DFT results

monoclinic scandium indium gallium nitride Sc2InGa2N5 (No. 12) | PBEsol (remark: without LO-TO splitting) | highest phonon wavenumber at q = 0 (without LO–TO splitting) 605 1/cm
tetragonal calcium hafnium vanadium oxide CaHfV2O8 (No. 119) | PBEsol (remark: without LO-TO splitting) | highest phonon wavenumber at q = 0 (without LO–TO splitting) 909 1/cm
monoclinic copper tin bismuth selenide CuSnBiSe3 (No. 11) | PBEsol (remark: without LO-TO splitting) | highest phonon wavenumber at q = 0 (without LO–TO splitting) 174 1/cm
orthorhombic tantalum niobium molybdenum silicide TaNb2Mo2Si10 (No. 69) | PBEsol (remark: without LO-TO splitting) | highest phonon wavenumber at q = 0 (without LO–TO splitting) 385 1/cm
Cd3Zn2SeTe4 (R3m) | PBEsol (remark: without LO-TO splitting) | highest phonon wavenumber at q = 0 (without LO–TO splitting) 193 1/cm
orthorhombic Mg2YAu intermetallic (No. 63) | PET-OMAD-S (machine-learned potential) (remark: without LO-TO splitting) | highest phonon wavenumber at q = 0 (without LO–TO splitting) 253 1/cm
monoclinic beryllium zinc telluride BeZnTe2 (No. 8) | PBEsol (remark: without LO-TO splitting) | highest phonon wavenumber at q = 0 (without LO–TO splitting) 470 1/cm
monoclinic Sr3Mg2Al4 intermetallic (No. 12) | PBEsol (remark: without LO-TO splitting) | highest phonon wavenumber at q = 0 (without LO–TO splitting) 281 1/cm
Sc5Sb4Se (Immm) | PET-OMat-S (machine-learned potential) (remark: without LO-TO splitting) | highest phonon wavenumber at q = 0 (without LO–TO splitting) 227 1/cm
tetragonal FePt4Zn intermetallic (No. 123) | MACE-MPA-0 (machine-learned potential) (remark: without LO-TO splitting) | highest phonon wavenumber at q = 0 (without LO–TO splitting) 243 1/cm
monoclinic Nb2WS4Se2 (No. 8) | rVV10 (remark: without LO-TO splitting) | highest phonon wavenumber at q = 0 (without LO–TO splitting) 366 1/cm
Hf2CoCuGe2 (P3m1) | PET-OMat-S (machine-learned potential) (remark: without LO-TO splitting) | highest phonon wavenumber at q = 0 (without LO–TO splitting) 252 1/cm